DFT results

PET-OMAD-S+D3(BJ) (machine-learned potential) gives Mg2Hg3Se3Te2 in R3m (+3% biaxial strain in the (0001) plane) an energy relative to the unstrained cell of 12.06 meV/atom and a mean in-plane stress, positive in tension of 2.155 GPa. PET-OMAD-S (machine-learned potential) gives wurtzite zinc monosulfide in P6_3mc, hexagonal ([11-20] axis strained uniaxially by -2.4%) an energy relative to the unstrained cell of 3.453 meV/atom and a uniaxial stress, positive in tension of -2.378 GPa. SevenNet-l3i5 (machine-learned potential) gives CdHg4SeTe4 in R3m, rhombohedral ((11-20) biaxial strain, ε = +4.5%) an energy relative to the unstrained cell of 25.17 meV/atom and a mean in-plane stress, positive in tension of 2.458 GPa. r2SCAN meta-GGA gives AlGa3P4 in P3m1, trigonal (sheared by +1.8% between the [0001] and [1-100] axes) an energy relative to the unstrained cell of 0.922 meV/atom and a shear stress of 0.806 GPa. SCAN+rVV10 predicts that hafnium(IV) selenide (HfSe2) in R-3m, rhombohedral ((0001) biaxial strain, ε = +1.5%) has an energy relative to the unstrained cell of 4.851 meV/atom and a mean in-plane stress, positive in tension of 2.059 GPa. GFN1-xTB (tight binding) gives Ag2HgBr2I2 in P1 (+0.75% biaxial strain in the (010) plane) an energy relative to the unstrained cell of 0.224 meV/atom and a mean in-plane stress, positive in tension of 0.132 GPa. PET-MAD-S 1.6 (machine-learned potential) predicts that normal spinel magnesium aluminium oxide ([110] axis strained uniaxially by +0.8%) has an energy relative to the unstrained cell of 0.484 meV/atom and a uniaxial stress, positive in tension of 2.118 GPa. MACE-MPA-0 (machine-learned potential) gives Ag10PtAu in Fmmm, orthorhombic ((100) biaxial strain, ε = +1.5%) an energy relative to the unstrained cell of 3.772 meV/atom and a mean in-plane stress, positive in tension of 2.239 GPa. GFN1-xTB (tight binding) gives Ga3AlN4 in Amm2, orthorhombic (+3% strain along the [001] axis, no transverse cell relaxation) an energy relative to the unstrained cell of 5.119 meV/atom and a uniaxial stress, positive in tension of 4.152 GPa. r2SCAN meta-GGA predicts that K2NaH2F in Cm, monoclinic ((001) biaxial strain, ε = -2.4%) has an energy relative to the unstrained cell of 3.408 meV/atom and a mean in-plane stress, positive in tension of -1.273 GPa. PET-OMAD-S (machine-learned potential) predicts that SrCaHf2N4 in P4mm, tetragonal ((001) biaxial strain, ε = +0.8%) has an energy relative to the unstrained cell of 1.247 meV/atom and a mean in-plane stress, positive in tension of 1.578 GPa. OFR2 predicts that GePb2Si2C4Sn in P1, triclinic ([001] axis strained uniaxially by -1%) has an energy relative to the unstrained cell of 1.149 meV/atom and a uniaxial stress, positive in tension of -2.065 GPa.